Relaxed structures from a DFT study of atomic Co adsorbed on Al/Co-terminated CoAl(110) precovered with 4.4 AlCl per nm²

They can include metastable forms and reference structures, such as a clean host or a free molecule. Learned potentials proposed many of the starting structures, and made any amorphous part.

A slab (Al36Cl4Co33), relaxed in rev-vdW-DF2 with the first 32 atoms held:
73
Lattice="9.8332 0 0 -3.2777 9.2708 0 0 0 22.5" pbc="T T F"
Al 0 0 6
Co 2.458 0 6
Al 4.917 0 6
Co 7.375 0 6
Co -0.819 2.318 6
Al 1.639 2.318 6
Co 4.097 2.318 6
Al 6.555 2.318 6
Al -1.639 4.635 6
Co 0.819 4.635 6
Al 3.278 4.635 6
Co 5.736 4.635 6
Co -2.458 6.953 6
Al 0 6.953 6
Co 2.458 6.953 6
Al 4.917 6.953 6
Co 0.819 1.159 8.007
Al 3.278 1.159 8.007
Co 5.736 1.159 8.007
Al 8.194 1.159 8.007
Al 0 3.477 8.007
Co 2.458 3.477 8.007
Al 4.917 3.477 8.007
Co 7.375 3.477 8.007
Co -0.819 5.794 8.007
Al 1.639 5.794 8.007
Co 4.097 5.794 8.007
Al 6.555 5.794 8.007
Al -1.639 8.112 8.007
Co 0.819 8.112 8.007
Al 3.278 8.112 8.007
Co 5.736 8.112 8.007
Al 4.916 0.012 10.012
Al 9.819 -0.001 10.021
Al 1.653 2.319 10.008
Co 4.099 2.317 10.011
Al 6.547 2.318 10.019
Co 9.013 2.315 9.994
Al -1.624 4.631 10.02
Co 0.812 4.64 10.024
Al 3.277 4.622 10.011
Co 5.731 4.639 9.988
Al 0.009 6.941 10.02
Co -2.458 6.955 9.991
Co 2.464 6.952 9.999
Al 4.911 6.97 10.028
Co -0.823 9.265 9.992
Co 4.107 9.268 10.031
Co 0.809 1.153 11.936
Co 2.491 3.45 11.949
Co 0.829 8.092 11.947
Co 5.707 1.18 11.954
Co 7.403 3.485 11.96
Co 4.089 5.798 11.959
Al 6.555 5.755 11.965
Al -1.611 8.116 11.999
Al 8.161 1.212 12.132
Al 0.048 3.42 12.099
Co -0.772 5.766 12.084
Al 1.693 5.772 12.101
Al 3.218 8.143 12.12
Co 5.712 8.15 12.114
Al 3.252 1.117 12.196
Al 4.947 3.505 12.193
Al 0.326 0.093 13.94
Al 4.892 6.712 13.877
Co 7.391 6.837 13.866
Al 8.09 4.516 13.992
Al -0.002 7.145 13.967
Cl 6.038 6.332 15.715
Cl -1.257 3.613 15.842
Cl 0.989 7.095 15.844
Cl 0.579 0.478 15.998

A slab (Al36Cl4Co33, net moment 0.9 μB), relaxed in rev-vdW-DF2 with the first 32 atoms held:
73
Lattice="9.8332 0 0 -3.2777 9.2708 0 0 0 22.5" pbc="T T F"
Al 0 0 6
Co 2.458 0 6
Al 4.917 0 6
Co 7.375 0 6
Co -0.819 2.318 6
Al 1.639 2.318 6
Co 4.097 2.318 6
Al 6.555 2.318 6
Al -1.639 4.635 6
Co 0.819 4.635 6
Al 3.278 4.635 6
Co 5.736 4.635 6
Co -2.458 6.953 6
Al 0 6.953 6
Co 2.458 6.953 6
Al 4.917 6.953 6
Co 0.819 1.159 8.007
Al 3.278 1.159 8.007
Co 5.736 1.159 8.007
Al 8.194 1.159 8.007
Al 0 3.477 8.007
Co 2.458 3.477 8.007
Al 4.917 3.477 8.007
Co 7.375 3.477 8.007
Co -0.819 5.794 8.007
Al 1.639 5.794 8.007
Co 4.097 5.794 8.007
Al 6.555 5.794 8.007
Al -1.639 8.112 8.007
Co 0.819 8.112 8.007
Al 3.278 8.112 8.007
Co 5.736 8.112 8.007
Al 4.913 0.011 10.012
Al 9.821 0 10.02
Co -0.819 2.318 10.001
Al 1.654 2.329 10.003
Co 4.097 2.318 10.011
Al 6.54 2.307 10.003
Al -1.626 4.636 10.02
Co 0.81 4.647 10.027
Al 3.281 4.625 10.012
Co 5.743 4.636 9.998
Al 0.005 6.945 10.02
Co -2.458 6.953 9.998
Co 2.458 6.953 9.995
Al 4.912 6.961 10.02
Co -0.826 9.27 9.998
Co 4.107 9.259 10.027
Co 0.814 1.179 11.934
Co 5.701 1.176 11.949
Co 2.494 3.459 11.949
Co 7.381 3.456 11.934
Co 4.095 5.812 11.953
Al 6.537 5.792 12.006
Al -1.62 8.114 12.006
Co 0.822 8.095 11.953
Al 8.15 1.198 12.103
Al 0.044 3.438 12.103
Co -0.79 5.777 12.097
Al 1.704 5.774 12.106
Al 3.213 8.132 12.106
Co 5.707 8.13 12.097
Al 3.251 1.119 12.19
Al 4.944 3.516 12.19
Al 0.241 0.117 13.841
Al 7.953 4.519 13.841
Al 4.856 6.736 13.952
Co -2.458 6.953 14.007
Al 0.06 7.17 13.952
Cl 7.361 5.241 15.788
Cl -2.443 8.666 15.788
Cl 0.749 6.924 15.934
Cl 4.168 6.982 15.935

A slab (Al36Cl4Co33, net moment 0.4 μB), relaxed in rev-vdW-DF2 with the first 32 atoms held:
73
Lattice="9.8332 0 0 -3.2777 9.2708 0 0 0 22.5" pbc="T T F"
Al 0 0 6
Co 2.458 0 6
Al 4.917 0 6
Co 7.375 0 6
Co -0.819 2.318 6
Al 1.639 2.318 6
Co 4.097 2.318 6
Al 6.555 2.318 6
Al -1.639 4.635 6
Co 0.819 4.635 6
Al 3.278 4.635 6
Co 5.736 4.635 6
Co -2.458 6.953 6
Al 0 6.953 6
Co 2.458 6.953 6
Al 4.917 6.953 6
Co 0.819 1.159 8.007
Al 3.278 1.159 8.007
Co 5.736 1.159 8.007
Al 8.194 1.159 8.007
Al 0 3.477 8.007
Co 2.458 3.477 8.007
Al 4.917 3.477 8.007
Co 7.375 3.477 8.007
Co -0.819 5.794 8.007
Al 1.639 5.794 8.007
Co 4.097 5.794 8.007
Al 6.555 5.794 8.007
Al -1.639 8.112 8.007
Co 0.819 8.112 8.007
Al 3.278 8.112 8.007
Co 5.736 8.112 8.007
Al -0.002 0.01 10.019
Co 2.466 0.001 10.003
Al 4.916 0.011 10.02
Co -0.815 2.317 9.999
Al 1.647 2.314 10.02
Co 4.097 2.324 10.006
Al 6.56 2.299 10.009
Al -1.631 4.627 10.009
Co 0.808 4.636 9.995
Al 3.284 4.629 10.02
Co 5.724 4.636 10.006
Al -0.009 6.961 10.02
Co 2.468 6.958 10.001
Al 4.908 6.953 10.034
Co 7.371 6.951 9.992
Co 4.107 9.257 10.014
Co 0.829 1.177 11.947
Co 5.743 1.156 11.945
Co 7.424 3.449 11.948
Co 2.5 3.495 11.995
Al 6.555 5.743 11.998
Co -0.81 5.764 12.026
Al 1.628 5.793 11.961
Co 0.813 8.108 11.998
Co 5.724 8.101 11.999
Al 4.988 3.447 12.122
Al 0.068 3.457 12.117
Co 4.066 5.781 12.091
Al 3.227 8.138 12.123
Al -1.65 8.173 12.05
Al 3.291 1.179 12.184
Al 8.202 1.154 12.18
Co -2.326 6.865 13.876
Al 5.042 6.909 13.892
Al 8.002 4.543 13.979
Al 3.091 4.564 14.011
Al 0.06 6.931 13.95
Cl 1.587 5.931 15.383
Cl 4.222 3.781 15.653
Cl 6.241 7.095 15.744
Cl 8.426 3.578 15.825

A slab (Al36Cl4Co33, net moment 2.8 μB), relaxed in rev-vdW-DF2 with the first 32 atoms held:
73
Lattice="9.8332 0 0 -3.2777 9.2708 0 0 0 22.5" pbc="T T F"
Al 0 0 6
Co 2.458 0 6
Al 4.917 0 6
Co 7.375 0 6
Co -0.819 2.318 6
Al 1.639 2.318 6
Co 4.097 2.318 6
Al 6.555 2.318 6
Al -1.639 4.635 6
Co 0.819 4.635 6
Al 3.278 4.635 6
Co 5.736 4.635 6
Co -2.458 6.953 6
Al 0 6.953 6
Co 2.458 6.953 6
Al 4.917 6.953 6
Co 0.819 1.159 8.007
Al 3.278 1.159 8.007
Co 5.736 1.159 8.007
Al 8.194 1.159 8.007
Al 0 3.477 8.007
Co 2.458 3.477 8.007
Al 4.917 3.477 8.007
Co 7.375 3.477 8.007
Co -0.819 5.794 8.007
Al 1.639 5.794 8.007
Co 4.097 5.794 8.007
Al 6.555 5.794 8.007
Al -1.639 8.112 8.007
Co 0.819 8.112 8.007
Al 3.278 8.112 8.007
Co 5.736 8.112 8.007
Al -0.001 0.001 10.025
Al 4.918 0.003 10.01
Co 7.378 0.015 10.007
Al 1.639 2.318 10.004
Co 4.11 2.326 10.007
Co 9.001 2.309 10.007
Al 3.279 4.635 10.025
Co 5.732 4.62 10.007
Al 8.192 4.633 10.01
Co 0.823 4.654 10.007
Co 2.442 6.943 10.007
Co -2.442 6.963 10.007
Al 0 6.953 9.985
Al 4.916 6.953 10.004
Co -0.823 9.252 10.007
Al 6.555 2.318 10.053
Co 5.714 1.127 12.035
Co 0.824 1.175 11.981
Al 3.271 1.16 11.973
Al 0.007 3.475 11.973
Co 2.453 3.46 11.981
Co 7.397 3.508 12.035
Co 4.111 5.804 11.981
Al 6.552 5.8 11.973
Co -0.777 5.854 11.995
Co 0.777 8.052 11.995
Al 3.281 8.106 11.973
Co 5.722 8.102 11.981
Al 8.199 1.155 12.21
Al 4.912 3.48 12.21
Al 1.694 5.755 12.242
Al -1.694 8.151 12.242
Al -1.612 4.673 13.838
Al 1.612 9.234 13.838
Al 1.639 2.318 13.853
Al 4.916 6.953 13.853
Co -0.001 6.953 13.978
Cl -0.992 5.552 15.729
Cl 0.99 8.355 15.729
Cl 1.639 2.318 15.964
Cl 4.916 6.954 15.964

A slab (Al36Cl4Co33, net moment 0.6 μB), relaxed in rev-vdW-DF2 with the first 32 atoms held:
73
Lattice="9.8332 0 0 -3.2777 9.2708 0 0 0 22.5" pbc="T T F"
Al 0 0 6
Co 2.458 0 6
Al 4.917 0 6
Co 7.375 0 6
Co -0.819 2.318 6
Al 1.639 2.318 6
Co 4.097 2.318 6
Al 6.555 2.318 6
Al -1.639 4.635 6
Co 0.819 4.635 6
Al 3.278 4.635 6
Co 5.736 4.635 6
Co -2.458 6.953 6
Al 0 6.953 6
Co 2.458 6.953 6
Al 4.917 6.953 6
Co 0.819 1.159 8.007
Al 3.278 1.159 8.007
Co 5.736 1.159 8.007
Al 8.194 1.159 8.007
Al 0 3.477 8.007
Co 2.458 3.477 8.007
Al 4.917 3.477 8.007
Co 7.375 3.477 8.007
Co -0.819 5.794 8.007
Al 1.639 5.794 8.007
Co 4.097 5.794 8.007
Al 6.555 5.794 8.007
Al -1.639 8.112 8.007
Co 0.819 8.112 8.007
Al 3.278 8.112 8.007
Co 5.736 8.112 8.007
Co 2.437 0.008 10.022
Co -0.812 2.3 10.009
Al 1.645 2.318 10.009
Co 4.09 2.328 10
Al 6.538 2.304 9.987
Al -1.641 4.642 10.009
Co 0.824 4.649 10.002
Al 3.279 4.64 10
Co 5.732 4.632 9.999
Co 2.462 6.946 9.999
Al 0.006 6.952 10.019
Al 4.914 6.96 10.021
Co 7.368 6.968 10.008
Al 1.641 9.267 10.01
Co 4.123 9.258 10.025
Al 0.003 -0.001 10.054
Co 5.737 1.177 11.927
Co 7.347 3.439 11.928
Co 0.837 8.092 11.937
Al -0.014 3.506 11.978
Co 2.472 3.477 11.954
Co -0.836 5.786 12.01
Co 4.068 5.816 11.952
Al 6.523 5.775 12.013
Al 3.339 1.133 12.075
Co 0.838 1.212 12.092
Al 8.152 1.195 12.11
Al -1.568 8.08 12.095
Al 3.233 8.136 12.103
Co 5.718 8.124 12.11
Al 4.913 3.506 12.196
Al 1.633 5.775 12.207
Al 8.037 4.521 13.797
Al 0.145 0.006 13.911
Al 1.725 2.574 13.889
Al 4.885 6.686 13.964
Co 7.336 6.904 14.062
Cl 7.751 5.307 15.793
Cl 3.908 6.801 15.848
Cl -2.612 8.563 15.88
Cl 1.46 2.941 15.953
